Calculated properties

When an N atom (bonded to 2 C and Si) of intact adsorbed SiH2(NMe2)2 on amorphous HfO₂ with 6.7 OH groups/nm² (adsorption density 0.84 nm⁻²) is calculated with HSE06 ΔSCF on r2SCAN+rVV10 geometries (remark: its lab check passed, but had no case like this; one small patch, and a learned potential made the glass), the N 1s binding energy (referenced to the vacuum level of the adsorbate-free surface, calibrated to one measured line) is 403.41 eV.

We ran r2SCAN ΔSCF on r2SCAN+rVV10 geometries on an N atom (in C4H13N2O3Si; bonded to 2 C and Si; accepting an H bond from O) of the adsorbed product of the step O-SiH(NMe2)2* + O3 → O-Si(NMe2)2(OOOH)* (earlier: SiH(NMe2)3 binds at O-H and loses NMe2 as HNMe2) on silanol-terminated SiO₂ (α-cristobalite, (101) face) with 4.9 single ≡Si–OH sites per nm² (adsorption density 0.61 nm⁻²) (remark: its lab check passed, but had no case like this; the product may have lower forms) and found that its N 1s binding energy (referenced to the vacuum level of the adsorbate-free surface, calibrated to one measured line) is 404.61 eV.

When an N atom (in C8H24N4Ta; bonded to 2 C and Ta; N-C 1.45 to 1.46 Å, N-Ta 1.97 Å) of reacted Ta(NMe2)5 (split into C8H24N4Ta (on Ge) and C2H6N (on Ge)) on clean Ge(100)-p(2×2) with buckled dimers (adsorption density 0.78 nm⁻²) is calculated with PBEsol ΔSCF on r2SCAN+rVV10 geometries (remark: its lab check passed, but had no case like this; other products may be lower), the N 1s binding energy (referenced to the vacuum level of the adsorbate-free surface, calibrated to one measured line) is 403.68 eV.

When an added N atom (bonded to 1 Al at 1.93 Å, 2 Hf at 2.05 to 2.06 Å and 1 Ti at 2.23 Å; 1.7 Å into the monoclinic HfO2(001) from the electrode's outer plane) at N on O's site (1.7 Å into the monoclinic HfO2(001) from the electrode's outer plane) in a stack of m-phase HfO₂(001) contacted on both sides by Ti₃AlC(001) is calculated with LAK ΔSCF on r2SCAN geometries (remark: atoms' shifts narrowly missed their lab check; one small model of the interface; atoms move off their sites; the stack's own moments are left out; the oxide's binding energies are probably too high), the N 1s BE (vs. EF, calibrated to one measured line) is 396.45 eV.

We ran r2SCAN ΔSCF on r2SCAN+rVV10 geometries on an N atom (bonded to 2 C and Si) of intact adsorbed SiH(NMe2)3 on monoclinic ZrO₂(1̄11) hydroxylated to 4.5 bridged OH groups/nm² (adsorption density 0.75 nm⁻²) (remark: its lab check passed, but had no case like this; a bond of the surface opens) and found that its N 1s binding energy (referenced to the vacuum level of the adsorbate-free surface, calibrated to one measured line) is 403.83 eV.

When a surface N atom (bonded to 2 Si, and to Si of the adsorbate; 0.3 Å below the adsorbate-free surface's top heavy atom) beside reacted SiH3(NMe2) (split into C2H8NSi (on N and Si) and H (on Si)) on clean β-Si₃N₄(0001) surface (adsorption density 0.67 nm⁻²) is calculated with PBEsol ΔSCF on r2SCAN+rVV10 geometries (remark: its lab check passed, but had no case like this; the surface is metastable, as it has a lower form; other products may be lower), the N 1s binding energy (referenced to the vacuum level of the adsorbate-free surface, calibrated to one measured line) is 403.58 eV and the N 1s relative binding energy (substrate line set to zero) is 0.76 eV.

We ran RPBE ΔSCF on r2SCAN+rVV10 geometries on an N atom (in C4H12N2Ti; bonded to 2 C and Ti; one of 2 alike) of the adsorbed product of the step Ti(NMe2)3* → Ti(NMe2)2* + NMe2* (earlier: Ti(NMe2)4 dissociates at its bond to NMe2) on adsorbate-free Cu(111) (adsorption density 1.14 nm⁻²) (remark: its lab check passed, but had no case like this; the product may have lower forms; the hole is probably overscreened in this small cell) and found that its N 1s core-level binding energy relative to EF (calibrated against one experimental peak) is 398.09 eV.

We ran PBEsol ΔSCF on r2SCAN+rVV10 geometries on an N atom (bonded to 2 C and Zr, and to Ir of the surface; one of 2 alike) of intact adsorbed Zr(NEtMe)4 on adsorbate-free Ir(111) (adsorption density 0.63 nm⁻²) (remark: its lab check passed, but had no case like this) and found that its N 1s core-level binding energy relative to EF (calibrated against one experimental peak) is 398.04 eV.

When an N atom (in C8H26N4Sn; bonded to 2 C and Sn) of reacted Sn(NMe2)4 (turned into C8H26N4Sn (with H2 from the slab, on Ge)) on Si₀.₅Ge₀.₅(100) with Si–OH and Ge–H on every dimer, alternating sides along the dimer row (adsorption density 0.82 nm⁻²) is calculated with r2SCAN ΔSCF on r2SCAN+rVV10 geometries (remark: its lab check passed, but had no case like this; one random arrangement of the alloy; other products may be lower), the N 1s binding energy (referenced to the vacuum level of the adsorbate-free surface, calibrated to one measured line) is 402.44 eV.

We ran PBEsol ΔSCF on r2SCAN+rVV10 geometries on a surface N atom (bonded to 3 Ga, and to C of the adsorbate; level with the adsorbate-free surface's top heavy atom) beside intact adsorbed RuCp2 on clean GaN(101̄0) slab (adsorption density 1.01 nm⁻²) (remark: its lab check passed, but had no case like this; partly dissociated, with a bond stretched by over 18%) and found that its N 1s binding energy (referenced to the vacuum level of the adsorbate-free surface, calibrated to one measured line) is 402.47 eV and its N 1s relative binding energy (substrate line set to zero) is 0.39 eV.

When an N atom (in C7H13N2Ti; bonded to 2 H and Ti; accepting an H bond from N, donating an H bond to N) of the adsorbed product of the step N-Ti(C5H5)(NMe2)2* + NH3 → N-Ti(C5H5)(NH2)(NMe2)* + HNMe2 (earlier: TiCp(NMe2)3 binds at N-H and loses NMe2 as HNMe2) on TiN(111) with a full NH adlayer extending the nitrogen sublattice (adsorption density 1.08 nm⁻²) is calculated with RPBE ΔSCF on r2SCAN+rVV10 geometries (remark: its lab check passed, but had no case like this; an idealized termination; the product may have lower forms; the hole is probably overscreened in this small cell), the N 1s core-level binding energy relative to EF (calibrated against one experimental peak) is 398.10 eV and the N 1s relative binding energy (substrate line set to zero) is 0.88 eV.

We ran HSE06 ΔSCF on r2SCAN+rVV10 geometries on a surface N atom (bonded to 2 H, N and Al; donating an H bond to N; 0.2 Å below the adsorbate-free surface's top heavy atom; one of 2 alike) beside reacted ClF3 (split into ClF2 (with no bond to the surface) and F (on H)) on AlN(0001), with NH2 on three in four of the top Al atoms and NH3 on the rest (coverage 1.00 per nm²) (remark: its lab check passed, but had no case like this; the slab has an unscreened polarization field; the slab's own field lowers the top's lines by roughly 0.55 eV against the substrate's; other products may be lower) and found that its N 1s binding energy (referenced to the vacuum level of the adsorbate-free surface, calibrated to one measured line) is 403.60 eV and its N 1s relative binding energy (substrate line set to zero) is 2.84 eV.

When an N atom (bonded to 2 C and W; accepting an H bond from O) of intact adsorbed W(NtBu)2(NMe2)2 on amorphous Al2O3 with 7.2 OH per nm² (coverage 0.45 per nm²) is calculated with PBEsol ΔSCF on r2SCAN+rVV10 geometries (remark: its lab check passed, but had no case like this; one small patch, and a learned potential made the glass; the surface is metastable, as it has a lower form; at best metastable, as a reacted form is lower), the N 1s binding energy (referenced to the vacuum level of the adsorbate-free surface, calibrated to one measured line) is 402.98 eV.

When an N atom (bonded to 1 N at 1.40 Å and 3 Ti at 2.00 to 2.08 Å; bonded to the added N; in the electrode's outer plane) at interstitial N (in the electrode's outer plane) in a stack of TiN(001)/monoclinic HfO₂(010)/TiN(001) capacitor with excess oxygen (7.5 atoms/nm²) is calculated with PBEsol ΔSCF on r2SCAN geometries (remark: atoms' shifts narrowly missed their lab check; one small model of the interface; includes a wider rearrangement of the stack), the N 1s BE (vs. EF, calibrated to one measured line) is 397.57 eV, the N 1s core-level shift relative to the mean binding energy inside the defect-free electrode is 0.28 eV, the nitrogen 1s chemical shift excluding final-state screening, referred to the average photoemission line inside the electrode when the defect is not present is -0.06 eV and the screening contribution to the N 1s binding-energy shift, referenced to the average inside the electrode of the defect-free stack is 0.34 eV.

When an N atom (in C9H24HfN3; bonded to 2 C and Hf; one of 3 alike) of the adsorbed product of the step O-H* + Hf(NEtMe)4 → O-Hf(NEtMe)3* + HNEtMe on hydroxylated w-ZnO(101̄0), 3.0 OH_t + 3.0 OH_b + 3.0 H₂O per nm² (adsorption density 0.75 nm⁻²) is calculated with r2SCAN ΔSCF on r2SCAN+rVV10 geometries (remark: its lab check passed, but had no case like this; the product may have lower forms), the N 1s binding energy (referenced to the vacuum level of the adsorbate-free surface, calibrated to one measured line) is 401.77 eV.

When an N atom (bonded to 2 C and Ti, and to Al of the surface; one of 2 alike) of intact adsorbed Ti(NMe2)4 on adsorbate-free Al(111) (adsorption density 0.91 nm⁻²) is calculated with r2SCAN ΔSCF on r2SCAN+rVV10 geometries (remark: its lab check passed, but had no case like this; partly dissociated, with a bond stretched by over 18%), the N 1s core-level binding energy relative to EF (calibrated against one experimental peak) is 398.60 eV.

We ran r2SCAN ΔSCF on r2SCAN+rVV10 geometries on a surface N atom (bonded to 4 Ta, and to Ga of the adsorbate; 0.2 Å above the adsorbate-free surface's top heavy atom) beside intact adsorbed GaEt3 on uncovered, distorted (100) face of TaN in its cubic phase (adsorption density 0.65 nm⁻²) (remark: its lab check passed, but had no case like this; the thin slab distorts; the surface is metastable, as it has a lower form; the slab is probably too thin, so it may be 0.4 eV off) and found that its N 1s core-level binding energy relative to EF (calibrated against one experimental peak) is 397.78 eV, its N 1s relative binding energy (substrate line set to zero) is -0.65 eV, its initial-state N 1s chemical shift referenced to the substrate signal is -0.71 eV and its ΔBE_final(N 1s) vs. substrate peak is 0.06 eV.

We ran HSE06 ΔSCF on r2SCAN+rVV10 geometries on an N atom (bonded to 2 C and Hf; one of 2 alike) of intact adsorbed Hf(NMe2)4 on clean GaAs(110) slab (adsorption density 0.74 nm⁻²) (remark: its lab check passed, but had no case like this) and found that its N 1s binding energy (referenced to the vacuum level of the adsorbate-free surface, calibrated to one measured line) is 403.14 eV.

We ran HSE06 ΔSCF on r2SCAN+rVV10 geometries on an N atom (in C8H24N4Ta; bonded to 2 C and Ta) of the adsorbed product of the step Ta(NMe2)5 → Ta(NMe2)4* + NMe2* on bare anatase-phase TiO₂ (101) substrate (adsorption density 0.86 nm⁻²) (remark: its lab check passed, but had no case like this; the product may have lower forms) and found that its N 1s binding energy (referenced to the vacuum level of the adsorbate-free surface, calibrated to one measured line) is 403.99 eV.

When an N atom (in a molecule with no bond to the surface; bonded to 2 C and Ta; N-C 1.44 to 1.45 Å, N-Ta 2.04 Å; one of 4 alike) of intact adsorbed Ta(NMe2)5 on H-terminated Si(100)-(2×1) (one H per dimer atom) (adsorption density 0.85 nm⁻²) is calculated with PBEsol ΔSCF on r2SCAN+rVV10 geometries (remark: its lab check passed, but had no case like this), the N 1s binding energy (referenced to the vacuum level of the adsorbate-free surface, calibrated to one measured line) is 402.09 eV.

We ran r2SCAN ΔSCF on r2SCAN+rVV10 geometries on an N atom (in C8H19N2OW; bonded to C and W, and to Ga of the surface) of the adsorbed product of the step O-W(NtBu)2(NMe2)* + H2O → O-W(NtBu)2(OH)* + HNMe2 (earlier: W(NtBu)2(NMe2)2 binds at O-H and loses NMe2 as HNMe2) on amorphous InGaZnO₄ with 6.9 OH groups/nm² (adsorption density 0.86 nm⁻²) (remark: its lab check passed, but had no case like this; one small patch, and a learned potential made the glass; the surface is metastable, as it has a lower form; the product may have lower forms) and found that its N 1s binding energy (referenced to the vacuum level of the adsorbate-free surface, calibrated to one measured line) is 402.10 eV.

We ran PBEsol ΔSCF on r2SCAN geometries on an N atom (bonded to 5 Ti at 2.06 to 2.15 Å; 3.1 Å from the defect's centre; in the electrode's outer plane) at N on O's site (2.0 Å into the amorphous ZrO2 from the electrode's outer plane) in a stack of a-ZrO₂ between two TiN(001) contacts (5.2 extra O/nm²) (remark: atoms' shifts narrowly missed their lab check; one small model of the interface) and found that its N 1s BE (vs. EF, calibrated to one measured line) is 396.60 eV, its N 1s core-level shift relative to the mean binding energy inside the defect-free electrode is -0.89 eV, its nitrogen 1s chemical shift excluding final-state screening, referred to the average photoemission line inside the electrode when the defect is not present is -0.83 eV and its screening contribution to the N 1s binding-energy shift, referenced to the average inside the electrode of the defect-free stack is -0.06 eV.